Computed values

| Formula | Case | Method | Remark | Result |
|---|---|---|---|---|
| substitutional B atom in the top layer of Nb(110) | B shifts off the site during geometry optimization | rev-vdW-DF2 | this method missed its lab check on pure metals | substitutional incorporation energy (B source: gaseous BH3 minus 3/2 H2, Nb sink: crystalline Nb) -0.52 eV; segregation energy E_seg with respect to the same type of site at a depth of 4.6 Å (negative if this site is favoured) -0.66 eV |
| substitutional Pt atom in the top layer of Cu(110) | - | r2SCAN+rVV10 on rescaled rev-vdW-DF2 geometries | the same calculation in rev-vdW-DF2 missed its lab check on pure metals | formation energy of substitutional Pt on the Cu site (referenced to the elemental solids) -0.36 eV; segregation energy E_seg with respect to the same type of site at a depth of 3.7 Å (negative if this site is favoured) 0.28 eV |
| Al/Ni-terminated (110) face of NiAl with one iodine atom substituted at a top-layer aluminum site | I shifts off the site during geometry optimization | BEEF-vdW on rescaled rev-vdW-DF2 geometries | the same calculation in rev-vdW-DF2 missed its lab check on pure metals; metastable, as the impurity lies lower away from the site | energy to replace one aluminum atom with iodine, referred to gaseous HI less half a molecule of H2 and to solid aluminum 0.54 eV; segregation energy E_seg with respect to the same type of site at a depth of 4.2 Å (negative if this site is favoured) -4.15 eV |
| Br in place of one Si atom in the top plane of the Ni/Si-terminated NiSi(010) surface | axes b < a < c, Br relaxes off the site | RPBE on rescaled rev-vdW-DF2 geometries | the same calculation in rev-vdW-DF2 missed its lab check on pure metals | energy to replace one silicon atom with bromine, referred to gaseous HBr less half a molecule of H2 and to solid silicon -0.55 eV; segregation energy E_seg with respect to the same type of site at a depth of 5.0 Å (negative if this site is favoured) -4.29 eV |
| Ge in place of one Sc atom 0.2 Å below the Al/Sc-terminated Al3Sc(111) surface | - | RPBE on rescaled rev-vdW-DF2 geometries | the same calculation in rev-vdW-DF2 missed its lab check on pure metals | formation energy of substitutional Ge on the Sc site (referenced to the elemental solids) 1.89 eV; segregation energy E_seg with respect to the same type of site at a depth of 4.9 Å (negative if this site is favoured) -0.94 eV |
| substitutional As on the Si site 0.5 Å below the Si/Ti-terminated C54-TiSi2(131) surface | a < b < c setting | RPBE on rescaled rev-vdW-DF2 geometries | the same calculation in rev-vdW-DF2 missed its lab check on pure metals | substitutional incorporation energy (As source: gaseous AsH3 minus 3/2 H2, Si sink: crystalline Si) -0.70 eV; segregation energy E_seg with respect to the same type of site at a depth of 4.6 Å (negative if this site is favoured) -0.37 eV |
| substitutional Sn on one Si site 2.5 Å below the Si-terminated (112) surface of tetragonal WSi2 | - | RPBE on rescaled rev-vdW-DF2 geometries | the same calculation in rev-vdW-DF2 missed its lab check on pure metals | substitution energy E_sub (Sn from solid α-Sn, Si to solid Si) 2.48 eV; segregation energy E_seg with respect to the same type of site at a depth of 4.4 Å (negative if this site is favoured) 0.30 eV |
| Mg_Nb defect 1.2 Å beneath the Si-terminated (10-12) surface of NbSi2 | - | r2SCAN+rVV10 on rescaled rev-vdW-DF2 geometries | the same calculation in rev-vdW-DF2 missed its lab check on pure metals | formation energy of substitutional Mg on the Nb site (referenced to the elemental solids) 1.23 eV; segregation energy E_seg with respect to the same type of site at a depth of 4.1 Å (negative if this site is favoured) -1.88 eV |
| S in place of one Si atom 1.5 Å below the Si-terminated IrSi(011) surface | axes b < a < c, S relaxes off the site | RPBE on rescaled rev-vdW-DF2 geometries | the same calculation in rev-vdW-DF2 missed its lab check on pure metals | substitution energy of S for Si (S referenced to gas-phase H2S minus H2, Si to solid Si) 1.66 eV |
| substitutional Cl at a site 4.2 Å below the Ru(0001) surface | - | RPBE on rescaled rev-vdW-DF2 geometries | the same calculation in rev-vdW-DF2 missed its lab check on pure metals | energy to replace one ruthenium atom with chlorine, referred to gaseous HCl less half a molecule of H2 and to solid ruthenium 4.83 eV |
| W_Zr defect 4.6 Å beneath the Si-terminated (021) surface of ZrSi2 | axes c < a < b | rev-vdW-DF2 | this method missed its lab check on pure metals | formation energy of substitutional W on the Zr site (referenced to the elemental solids) 2.39 eV |
| amorphous Zr41Si11N48 with one Zr atom replaced by Cu | averaged over the different sites | RPBE on r2SCAN geometries | not checked against measurements; a learned potential made the glass | E_sub with μ_Cu and μ_Zr set to the bulk elements 3.28 eV |
| single C impurity on a subsurface Ni site 1.7 Å deep in ferromagnetic Ni(100) | C shifts off the site during geometry optimization | r2SCAN+rVV10 on rescaled rev-vdW-DF2 geometries | the same calculation in rev-vdW-DF2 missed its lab check on pure metals | substitution energy E_sub with μ_C = E(CH4) − 2 E(H2) in the gas phase and μ_Ni from FM bulk Ni 2.11 eV; segregation energy E_seg with respect to the same type of site at a depth of 5.2 Å (negative if this site is favoured) -1.45 eV |
| C substituting for one Si atom in the outermost atomic layer of Si-terminated TaSi2(10-12) | - | r2SCAN+rVV10 on rescaled rev-vdW-DF2 geometries | the same calculation in rev-vdW-DF2 missed its lab check on pure metals | ΔEf(C_Si) vs. CH4(g) − 2 H2(g) and solid Si 3.43 eV; segregation energy E_seg with respect to the same type of site at a depth of 4.2 Å (negative if this site is favoured) -1.07 eV |
| one I-for-Si substitution 4.5 Å deep in CoSi2(111) with Si termination | - | r2SCAN+rVV10 on rescaled rev-vdW-DF2 geometries | the same calculation in rev-vdW-DF2 missed its lab check on pure metals; the thin clean slab is slightly more stable with its upper planes slid | energy to replace one silicon atom with iodine, referred to gaseous HI less half a molecule of H2 and to solid silicon 3.81 eV; segregation energy E_seg with respect to the same type of site at a depth of 6.1 Å (negative if this site is favoured) 0.01 eV |
| Cu_Al defect 5.5 Å beneath the Al-terminated (110) surface of γ-TiAl | indices given with respect to the four-atom unit cell | RPBE on rescaled rev-vdW-DF2 geometries | the same calculation in rev-vdW-DF2 missed its lab check on pure metals | formation energy of substitutional Cu on the Al site (referenced to the elemental solids) 0.68 eV |